Simulation summary

Calculations on Tl2PbTeBr2 (space group P3m1, No. 156) with r²SCAN yield a net spin moment of 0.00 Bohr magnetons per atom.
With r2SCAN+U, we obtain for SrMo2O4 (space group P2/c, No. 13) a maximum atomic magnetic moment μ_max of 1.71 Bohr magnetons and a magnetic polarization J of 0.00 T.